Compound	Symmetry	Theory	Result
LaAlF6	Fm-3m	PET-MAD-S 1.6 (machine-learned potential)	volume 17.9 Å³ per atom
Sn₂GaAuBa	I4mm	r2SCAN	resistivity from phonons at 300 K (in the basal plane) 16.12 μΩ cm; resistivity from phonons at 300 K (along c) 38.20 μΩ cm; electron-phonon coupling constant λ 0.431; electrons' mean free path at 300 K 9.455 nm